IrIn₂ (space group Fm-3m) | r²SCAN | lattice parameter along the a axis 6.353 Å | density 10.93 g/cm³ | mean nearest-neighbour (NN) spacing 2.751 Å | separation of the closest pair of atoms 2.751 Å
ordered Hf₀.₅Zr₀.₅SeTe (space group P3m1), In dopant on a Zr site (site 1 of 2), 1 in 6 | r2SCAN+D3(BJ) | lattice parameter along the a axis 3.871 Å | cell length c 26.14 Å | avg. dopant–NN distance (6 neighbors) 2.876 Å | per-atom volume change ΔV/V0 0.649 %
In₇P₆As (space group P1), Si dopant on a P site (site 1 of 3), 1 in 18 | r²SCAN | lattice parameter along the a axis 5.936 Å | b 7.277 Å | cell length c 9.413 Å | avg. dopant–NN distance (4 neighbors) 2.557 Å | per-atom volume change ΔV/V0 0.356 %
Ru7CoAl8 (space group Cmmm) | r²SCAN | lattice parameter along the a axis 5.935 Å | b 8.388 Å | cell length c 8.391 Å
HfTi₂MoN₄ (space group P-3m1) | r²SCAN | lattice parameter along the a axis 2.979 Å | cell length c 10.84 Å | density 8.495 g/cm³ | mean nearest-neighbour (NN) spacing 2.165 Å | separation of the closest pair of atoms 2.132 Å
Mn₂RuC₆N₆ (space group P-31m) | r²SCAN | lattice parameter along the a axis 6.022 Å | cell length c 6.743 Å
TiIn₃ (space group I4/mmm) | r²SCAN | lattice parameter along the a axis 4.185 Å | cell length c 9.596 Å | density 7.751 g/cm³ | mean nearest-neighbour (NN) spacing 2.959 Å | separation of the closest pair of atoms 2.959 Å
L12 TiPt₃ (space group Pm-3m), In dopant on a Ti site, 1 in 8 | r²SCAN | lattice parameter along the a axis 3.932 Å | avg. dopant–NN distance (12 neighbors) 2.841 Å | per-atom volume change ΔV/V0 0.852 %